At the RPBE ΔSCF on r²SCAN+rVV10 geometries level, a surface W atom (bonded to 10 W, and to Si of the adsorbate; level with the adsorbate-free surface's top heavy atom) beside the adsorbed product of the step SiMe3(NMe2) → SiMe3* + NMe2* on clean (110) surface of tungsten (adsorbed at a surface density of 0.88 × 10¹⁴ per cm²) (remark: its lab check passed, but had no case like this; the product may have lower forms) shows a W 4f7/2 core-level binding energy (CLBE, Fermi-level reference, aligned to one measured peak) of 31.04 eV and a W 4f7/2 relative binding energy (substrate line set to zero) of -0.35 eV.